Calculated properties

| Crystal | Space group | Functional | Result |
|---|---|---|---|
| SrLaVO5 | P21/c | HSE06 hybrid DFT | calculated energy gap 4.54 eV |
| Ba3Ni2O6 | R-3c | r2SCAN+U | average sound velocity vm 3.13 km s⁻¹; maximum sound velocity over all directions 5.99 km s⁻¹; minimum sound velocity over all directions 2.45 km s⁻¹; acoustic impedance Z (polycrystal) 34.7 MRayl; amorphous limit of the lattice thermal conductivity at room temperature from the Cahill model 0.91 W/m-K |